| crystal | space group | functional | energy of formation [eV/atom] |
|---|---|---|---|
| Pd5Sn | C2 | mBEEF | -0.4 |